Calculated properties

Crystal  Space group  Method  Volume [Å³ per atom]
BaMnZnP  P4/nmm, tetragonal  r2SCAN+rVV10  23.8
Hf₂TiNi₄Ge₄  Immm, orthorhombic  r2SCAN  14.4